[r2SCAN+U] Co12CaO19 (P63/mmc): mean Bader basin volume (Ca) = 11.9 Å³, mean Bader basin volume (Co) = 7.7 Å³, mean Bader basin volume (O) = 10.1 Å³
[DFT-r2SCAN] KBiI3O10H (P-1): mean Bader basin volume (K) = 18.7 Å³, mean Bader basin volume (Bi) = 18.2 Å³, mean Bader basin volume (H) = 2.6 Å³, mean Bader basin volume (I) = 16.7 Å³, mean Bader basin volume (O) = 16.0 Å³
[DFT-r2SCAN] GaRuMg (I4mm): mean Bader basin volume (Mg) = 5.6 Å³, mean Bader basin volume (Ru) = 23.7 Å³, mean Bader basin volume (Ga) = 16.7 Å³
[r2SCAN+rVV10] GaSbS3 (P21/c): mean Bader basin volume (Ga) = 11.2 Å³, mean Bader basin volume (Sb) = 25.8 Å³, mean Bader basin volume (S) = 27.6 Å³
[r2SCAN+rVV10] C26H36N2O4 (P-1): mean Bader basin volume (C) = 9.1 Å³, mean Bader basin volume (H) = 6.4 Å³, mean Bader basin volume (O) = 14.5 Å³, mean Bader basin volume (N) = 14.2 Å³
[DFT-r2SCAN] Zn8NiSc3 (R3m): mean Bader basin volume (Sc) = 12.0 Å³, mean Bader basin volume (Ni) = 17.2 Å³, mean Bader basin volume (Zn) = 16.7 Å³
[DFT-r2SCAN] Mn3Sm2Sb4S12 (P-1): mean Bader basin volume (Sm) = 17.4 Å³, mean Bader basin volume (Mn) = 11.8 Å³, mean Bader basin volume (Sb) = 21.8 Å³, mean Bader basin volume (S) = 25.6 Å³
[r2SCAN+rVV10] C8HKN4O2 (P21/c): mean Bader basin volume (K) = 19.5 Å³, mean Bader basin volume (C) = 8.2 Å³, mean Bader basin volume (O) = 17.8 Å³, mean Bader basin volume (N) = 18.9 Å³, mean Bader basin volume (H) = 3.0 Å³
[DFT-r2SCAN] KAsOF4 (P21/c): mean Bader basin volume (K) = 19.3 Å³, mean Bader basin volume (As) = 5.4 Å³, mean Bader basin volume (O) = 14.6 Å³, mean Bader basin volume (F) = 15.0 Å³
[DFT-r2SCAN] SnMgCa2 (Fm-3m): mean Bader basin volume (Ca) = 16.2 Å³, mean Bader basin volume (Mg) = 28.8 Å³, mean Bader basin volume (Sn) = 52.5 Å³
[DFT-r2SCAN] Rh2HfY2 (P4/mbm): mean Bader basin volume (Y) = 15.9 Å³, mean Bader basin volume (Hf) = 21.6 Å³, mean Bader basin volume (Rh) = 27.3 Å³
[DFT-r2SCAN] FeMoV2 (P4/mmm): mean Bader basin volume (V) = 10.8 Å³, mean Bader basin volume (Mo) = 17.5 Å³, mean Bader basin volume (Fe) = 15.0 Å³